monoclinic La8CuAu2 (C2/m, No. 12) by r2SCAN meta-GGA -> ΔEf -0.36 eV atom⁻¹
hexagonal Ti10Si3Sb3 (P-62m, No. 189) by r2SCAN meta-GGA -> Bader partial charge averaged over Ti sites 1.06 e, Bader partial charge averaged over Si sites -1.85 e, Bader partial charge averaged over Sb sites -1.69 e
orthorhombic Sr2Ru5B4 (Fmmm, No. 69), 99Ru Mössbauer spectrum by r2SCAN meta-GGA -> mean isomer shift δ with respect to metallic ruthenium -0.15 mm/s
Na5MnS4 (Pmmn) by r2SCAN meta-GGA -> ΔEf -1.17 eV atom⁻¹